ordered CdS₀.₇₅Se₀.₂₅ [Pm, No. 6] | GGA-PBEsol (remark: doubtful) | static εr: 10.1
HfZrO4 [P-4m2], -1.6% biaxial strain in the (110) plane | GGA-PBEsol | static εr: 39.7 [experiment: Hf0.5Zr0.5O2 (alloy, Pca21): static permittivity = 33.66 (at 100 kHz, 12 nm ALD ferroelectric film between TiN electrodes, annealed at 500 °C, from butterfly-shaped voltage sweep, capacitance-voltage)]
Be₂C [Fm3̄m, No. 225] | GGA-PBEsol | static εr: 14.5
ScInO3 [R3c], at 3 GPa | GGA-PBEsol | static εr: 15.8
ordered Al₀.₅Ga₀.₅N [P3m1, No. 156], with the lattice vectors of AlInN₂ | GGA-PBE | static εr: 12.8
B₂S₂Te [I4₁md, No. 109], external pressure of 3 GPa | GGA-PBE | static εr: 9.4
ordered Sc₀.₅Al₀.₅N [P3m1, No. 156], external pressure of 9 GPa | GGA-PBE | static εr: 11.3
ZnSe, (111) in-plane biaxial strain of +1% | GGA-PBE (remark: doubtful) | static εr: 11.1 [experiment: unstrained ZnSe (F-43m): static permittivity = 9.1 (unclamped)]
ferruccite (NaBF₄), +2.4% shear, axes [010] and [001] | GGA-PBEsol | static εr: 4.7
rock-salt SrSe [Fm-3m] | GGA-PBEsol | static εr: 11.4 [experiment: static permittivity = 8.5]
ordered In₀.₂₅Ga₀.₇₅Se₀.₅S₀.₅ [P3m1, No. 156], external pressure of 1.5 GPa | PBE+D3(BJ) (remark: doubtful) | static εr: 10.1
LiNbO₂ [P6₃/mmc, No. 194], (112̄0)-plane biaxial strain: +1%, cell clamped out of plane | GGA-PBEsol | static εr: 15.3